First-principles data

v2-sregTM predicts that IrNi7 in Fm-3m has a theoretical Eg of 0.00 eV. rev-vdW-DF2 predicts that Ti2SnSe6 in P-31m (at 0.5 GPa) has a theoretical Eg of 0.00 eV. HSE06+D3(BJ) gives Sb3Te4 in R-3m (on the lattice of Sb3Se4) a theoretical Eg of 0.00 eV. TM predicts that ordered PdTe0.5Se0.5S in P1 (P1 order with 44% unlike pairs) (remark: doubtful: so small a gap may close between the k-points) has a theoretical Eg of 0.09 eV. rev-vdW-DF2 predicts that Hf3NbO8 in P-4m2 (remark: doubtful: the cell isn't fully relaxed) has a theoretical Eg of 0.00 eV. LDA gives CrBiO3 in Pm-3m (remark: not the ground state) a theoretical Eg of 0.00 eV. Experimentally, CrBiO3 (C2/c) has a band gap of 2.7 eV (approximate value). r2SCAN+D3(BJ)-ATM gives C6H9N3S2 in P21 (-1.2% biaxial strain in the (001) plane) a theoretical Eg of 2.20 eV. WC gives NaBaHgBi in F-43m (+1.5% biaxial strain in the (111) plane) a theoretical Eg of 0.67 eV. DD-r2SCANH gives keatite (SiO2) a theoretical Eg of 10.26 eV. When SiO2 (phase not stated) is measured, the band gap is 9.0 eV (indirect). HSE06 gives ordered Al0.625Ga0.375As in Pmm2 a theoretical Eg of 1.93 eV. LC-ωPBE predicts that AgPbSeF in P4/nmm has a theoretical Eg of 6.21 eV. HSE06 gives MnAg3 in I4/mmm (on the lattice of MnPd3) a theoretical Eg of 0.00 eV.